Calculated properties

Within PBE0-D3(BJ), gaseous [NbH5]2 is found to have a permanent electric dipole moment of 3.01 D, an energy of the highest occupied molecular orbital of -7.58 eV, a calculated HOMO-LUMO energy gap of 4.56 eV, a zero-point vibrational energy (ZPVE) of 190.2 kJ mol⁻¹, a standard entropy S° at 298 K of 338 J/(mol K) and a harmonic frequency of the strongest IR band of 1673 1/cm.
the Cu–Hf pair (neutral atoms, isolated) (lowest electronic state found, positive if the Hf end is positive) was studied in scalar-relativistic r2SCAN, where its dipole moment function μ(R) at R = 1.4 Å equals 3.71 D, its dipole moment function μ(R) at R = 1.5 Å equals 2.38 D, its dipole moment function μ(R) at R = 1.6 Å equals 2.35 D, its dipole moment function μ(R) at R = 1.8 Å equals 2.00 D, its dipole moment function μ(R) at R = 2 Å equals 1.40 D and its dipole moment function μ(R) at R = 2.2 Å equals 1.20 D.
gaseous SO2Cl2 (name: sulfuryl chloride) was studied in ωB97M-V without VV10//ωB97X-D3(BJ), where its permanent electric dipole moment equals 1.98 D.
gaseous CHICO was studied in PBE0-D3(BJ), where its dipole moment (magnitude) equals 1.23 D, its HOMO level equals -6.75 eV, its calculated HOMO–LUMO energy gap equals 4.43 eV, its zero-point vibrational energy (ZPVE) equals 61.1 kJ mol⁻¹ and its standard entropy S° at 298 K equals 303 J/(mol K).
gaseous BMe2(NC4H8) (NC4H8: pyrrolidino) was studied in PBE0-D3(BJ), where its permanent electric dipole moment equals 1.66 D, its energy of the highest occupied molecular orbital equals -6.69 eV, its calculated HOMO-LUMO energy gap equals 6.46 eV, its zero-point vibrational energy (ZPVE) equals 520.0 kJ mol⁻¹, its standard entropy S° at 298 K equals 395 J/(mol K) and its harmonic frequency of the strongest IR band equals 1506 1/cm.
gaseous AlF3(NMe3) was studied in PBE0-D3(BJ), where its permanent electric dipole moment equals 6.29 D, its energy of the highest occupied molecular orbital equals -9.49 eV, its calculated HOMO-LUMO energy gap equals 8.97 eV, its zero-point vibrational energy (ZPVE) equals 346.7 kJ mol⁻¹, its standard entropy S° at 298 K equals 401 J/(mol K) and its harmonic frequency of the strongest IR band equals 864 1/cm.
gaseous TaCl2(OMe) (name: dichloro(methoxo)tantalum) was studied in ωB97M-V without VV10//ωB97X-D3(BJ) (remark: spin-contaminated), where its permanent electric dipole moment equals 3.47 D.
gaseous TaF4(OiPr) (name: tetrafluoro(isopropoxo)tantalum) was studied in ωB97M-V without VV10//ωB97X-D3(BJ), where its permanent electric dipole moment equals 4.78 D.
Within PBE0-D3(BJ), gaseous CoCp2 (remark: a ground state's spin is unsure) is found to have a permanent electric dipole moment of 0.00 D, an energy of the highest occupied molecular orbital of -4.39 eV, a calculated HOMO-LUMO energy gap of 3.19 eV, a zero-point vibrational energy (ZPVE) of 439.0 kJ mol⁻¹, a standard entropy S° at 298 K of 394 J/(mol K) and a harmonic frequency of the strongest IR band of 801 1/cm.
the Cr–Ge pair (neutral atoms, isolated) (lowest electronic state found, positive if the Ge end is positive) was studied in scalar-relativistic r2SCAN, where its dipole moment function μ(R) at R = 0.25 Å equals 1.40 D, its dipole moment function μ(R) at R = 0.3 Å equals -1.14 D, its dipole moment function μ(R) at R = 0.35 Å equals -1.48 D, its dipole moment function μ(R) at R = 0.4 Å equals -2.94 D, its dipole moment function μ(R) at R = 0.45 Å equals -3.71 D and its dipole moment function μ(R) at R = 0.5 Å equals -4.25 D.
gaseous AlBr3(PMe3) was studied in PBE0-D3(BJ), where its permanent electric dipole moment equals 7.49 D, its energy of the highest occupied molecular orbital equals -7.68 eV, its calculated HOMO-LUMO energy gap equals 7.02 eV, its zero-point vibrational energy (ZPVE) equals 310.7 kJ mol⁻¹, its standard entropy S° at 298 K equals 498 J/(mol K) and its harmonic frequency of the strongest IR band equals 448 1/cm.
gaseous ZnMe(OMe) was studied in PBE0-D3(BJ), where its permanent electric dipole moment equals 1.58 D, its energy of the highest occupied molecular orbital equals -7.15 eV, its calculated HOMO-LUMO energy gap equals 6.59 eV, its zero-point vibrational energy (ZPVE) equals 201.4 kJ mol⁻¹, its standard entropy S° at 298 K equals 347 J/(mol K) and its harmonic frequency of the strongest IR band equals 1145 1/cm.